DFT results

Crystal, Space group, Functional, Result
Ca5TaN5, "Pbcm, no. 57", r2SCAN, electron DOS mass m_de 0.43 m_e; electron effective density of states (Nc) at room temperature 7.1e+18 per cm³; E_CB2 − E_CB1 0.49 eV; valence-band hole effective mass 4.7 m_e; valence-band density-of-states effective mass 4.8 m_e; valence band effective density of states N_v at room temperature 2.7e+20 per cm³
fergusonite gadolinium niobate, -, r2SCAN, electron DOS mass m_de 3.6 m_e; electron effective density of states (Nc) at room temperature 1.7e+20 per cm³; separation between the lowest conduction band and the next one of the same spin 0.02 eV; valence-band hole effective mass 2.2 m_e; valence-band density-of-states effective mass 2.7 m_e; valence band effective density of states N_v at room temperature 1.1e+20 per cm³
Tl2TeCl6, "Fm-3m, no. 225", r2SCAN+rVV10, electron DOS mass m_de 1.4 m_e; electron effective density of states (Nc) at room temperature 4.2e+19 per cm³; E_CB2 − E_CB1 0.97 eV; valence-band hole effective mass 2.8 m_e; valence-band density-of-states effective mass 9.6 m_e; valence band effective density of states N_v at room temperature 7.5e+20 per cm³
BaWN3, "C2/m, no. 12", r2SCAN, electron DOS mass m_de 5.9 m_e; electron effective density of states (Nc) at room temperature 3.6e+20 per cm³; E_CB2 − E_CB1 0.68 eV; valence-band hole effective mass 2.1 m_e; valence-band density-of-states effective mass 3.6 m_e; valence band effective density of states N_v at room temperature 1.7e+20 per cm³
Pb3SnBr8, "R-3m, no. 166", r2SCAN+rVV10, electron DOS mass m_de 0.69 m_e; electron effective density of states (Nc) at room temperature 1.4e+19 per cm³; E_CB2 − E_CB1 0.79 eV; valence-band hole effective mass 2.3 m_e; valence-band density-of-states effective mass 7.6 m_e; valence band effective density of states N_v at room temperature 5.3e+20 per cm³
C15H14O7, "P2_1, no. 4", r2SCAN+rVV10, electron DOS mass m_de 19 m_e; electron effective density of states (Nc) at room temperature 2.1e+21 per cm³; E_CB2 − E_CB1 0.00 eV; valence-band hole effective mass 15 m_e; valence-band density-of-states effective mass 13 m_e; valence band effective density of states N_v at room temperature 1.2e+21 per cm³
Ni(VO)2(PO4)2, "P2_1/c, no. 14", r2SCAN+U, electron DOS mass m_de 12 m_e; electron effective density of states (Nc) at room temperature 1.1e+21 per cm³; separation between the lowest conduction band and the next one of the same spin 0.00 eV; valence-band density-of-states effective mass 21 m_e; valence band effective density of states N_v at room temperature 2.4e+21 per cm³; valence-band separation E_v1 − E_v2 within the VBM spin channel 0.00 eV
BiCu3Co4O12, "Im-3, no. 204", r2SCAN+U, electron DOS mass m_de 5.9 m_e; electron effective density of states (Nc) at room temperature 3.6e+20 per cm³; E_CB2 − E_CB1 0.00 eV; valence-band hole effective mass 5.0 m_e; valence-band density-of-states effective mass 6.6 m_e; valence band effective density of states N_v at room temperature 4.3e+20 per cm³
Pb6SeS5, C2/m, r2SCAN+rVV10, electron DOS mass m_de 0.42 m_e; electron effective density of states (Nc) at room temperature 6.9e+18 per cm³; E_CB2 − E_CB1 1.01 eV; valence-band hole effective mass 0.16 m_e; valence-band density-of-states effective mass 0.36 m_e; valence band effective density of states N_v at room temperature 5.5e+18 per cm³
NaPbVF6, "P-31c, no. 163", r2SCAN+U, electron DOS mass m_de 23 m_e; electron effective density of states (Nc) at room temperature 2.7e+21 per cm³; separation between the lowest conduction band and the next one of the same spin 0.00 eV; separation between the spin-up and spin-down conduction band minima 1.20 eV; valence-band hole effective mass 5.3 m_e; valence-band density-of-states effective mass 4.2 m_e
AgFe(CO3)2, R-3, r2SCAN+U, electron DOS mass m_de 14 m_e; electron effective density of states (Nc) at room temperature 1.3e+21 per cm³; separation between the lowest conduction band and the next one of the same spin 0.01 eV; valence-band hole effective mass 6.0 m_e; valence-band density-of-states effective mass 9.7 m_e; valence band effective density of states N_v at room temperature 7.6e+20 per cm³
V2OF5, "C2, no. 5", r2SCAN+U, electron DOS mass m_de 6.6 m_e; electron effective density of states (Nc) at room temperature 4.2e+20 per cm³; separation between the lowest conduction band and the next one of the same spin 0.08 eV; separation between the spin-up and spin-down conduction band minima 1.08 eV; valence-band hole effective mass 11 m_e; valence-band density-of-states effective mass 11 m_e
Ba2CuMn(P2O7)2, "P1, no. 1", r2SCAN+U, electron DOS mass m_de 17 m_e; electron effective density of states (Nc) at room temperature 1.7e+21 per cm³; separation between the lowest conduction band and the next one of the same spin 3.55 eV; valence-band density-of-states effective mass 19 m_e; valence band effective density of states N_v at room temperature 2e+21 per cm³; valence-band separation E_v1 − E_v2 within the VBM spin channel 0.92 eV
RbKMg2Sb2, P4mm, r2SCAN+rVV10, electron DOS mass m_de 0.40 m_e; electron effective density of states (Nc) at room temperature 6.4e+18 per cm³; E_CB2 − E_CB1 0.19 eV; valence-band hole effective mass 0.62 m_e; valence-band density-of-states effective mass 2.4 m_e; valence band effective density of states N_v at room temperature 9.3e+19 per cm³
Cs4AmO4, "C2/m, no. 12", r2SCAN, electron DOS mass m_de 4.9 m_e; electron effective density of states (Nc) at room temperature 2.7e+20 per cm³; separation between the lowest conduction band and the next one of the same spin 0.31 eV; separation between the spin-up and spin-down conduction band minima 0.45 eV; valence-band hole effective mass 1.5 m_e; valence-band density-of-states effective mass 3.5 m_e
hexagonal rubidium nickel fluoride, -, r2SCAN+U, electron DOS mass m_de 6.7 m_e; electron effective density of states (Nc) at room temperature 4.4e+20 per cm³; separation between the lowest conduction band and the next one of the same spin 0.00 eV; separation between the spin-up and spin-down conduction band minima 0.06 eV; valence-band hole effective mass 31 m_e; valence-band density-of-states effective mass 16 m_e
La2GeI2, P-3m1, r2SCAN+rVV10, electron DOS mass m_de 1.2 m_e; electron effective density of states (Nc) at room temperature 3.4e+19 per cm³; E_CB2 − E_CB1 1.63 eV; valence-band hole effective mass 1.3 m_e; valence-band density-of-states effective mass 6.7 m_e; valence band effective density of states N_v at room temperature 4.4e+20 per cm³
AcAuAsH, P3m1, r2SCAN, electron DOS mass m_de 0.36 m_e; electron effective density of states (Nc) at room temperature 5.4e+18 per cm³; E_CB2 − E_CB1 2.41 eV; valence-band hole effective mass 0.17 m_e; valence-band density-of-states effective mass 0.38 m_e; valence band effective density of states N_v at room temperature 5.8e+18 per cm³
CaPbCdO2Cl2, Cm, r2SCAN, electron DOS mass m_de 1.8 m_e; electron effective density of states (Nc) at room temperature 6.3e+19 per cm³; E_CB2 − E_CB1 0.79 eV; valence-band hole effective mass 2.0 m_e; valence-band density-of-states effective mass 3.7 m_e; valence band effective density of states N_v at room temperature 1.8e+20 per cm³
HgCd4S5, "R3m, no. 160", r2SCAN+rVV10, electron DOS mass m_de 0.12 m_e; electron effective density of states (Nc) at room temperature 1.1e+18 per cm³; E_CB2 − E_CB1 1.10 eV; valence-band hole effective mass 1.1 m_e; valence-band density-of-states effective mass 2.0 m_e; valence band effective density of states N_v at room temperature 7.3e+19 per cm³
Na3BS3 (sodium orthothioborate), "C2/c, no. 15", r2SCAN, electron DOS mass m_de 2.9 m_e; electron effective density of states (Nc) at room temperature 1.3e+20 per cm³; E_CB2 − E_CB1 0.28 eV; valence-band hole effective mass 2.3 m_e; valence-band density-of-states effective mass 5.4 m_e; valence band effective density of states N_v at room temperature 3.1e+20 per cm³
Gd2TeSe2, Immm, r2SCAN+rVV10, electron DOS mass m_de 0.70 m_e; electron effective density of states (Nc) at room temperature 1.5e+19 per cm³; separation between the lowest conduction band and the next one of the same spin 0.17 eV; valence-band hole effective mass 0.66 m_e; valence-band density-of-states effective mass 1.1 m_e; valence band effective density of states N_v at room temperature 3.1e+19 per cm³
CsLiCl2F8, "C2/m, no. 12", r2SCAN, electron DOS mass m_de 8.6 m_e; electron effective density of states (Nc) at room temperature 6.3e+20 per cm³; E_CB2 − E_CB1 0.02 eV; valence-band hole effective mass 11 m_e; valence-band density-of-states effective mass 8.8 m_e; valence band effective density of states N_v at room temperature 6.6e+20 per cm³
Cs2V2O5, "C2/m, no. 12", r2SCAN+U, electron DOS mass m_de 9.5 m_e; electron effective density of states (Nc) at room temperature 7.3e+20 per cm³; separation between the lowest conduction band and the next one of the same spin 0.01 eV; valence-band hole effective mass 8.6 m_e; valence-band density-of-states effective mass 8.1 m_e; valence band effective density of states N_v at room temperature 5.8e+20 per cm³